DFT results

cubic ordered Ga0.875Al0.125As [F-43m, no. 216], Al-site Ca (Ca_Al), atomically ordered alloy | r2SCAN meta-GGA | d_min(Ca–As), q = 0 2.73 Å | Ca displacement from the ideal lattice site, charge state 0 0.60 Å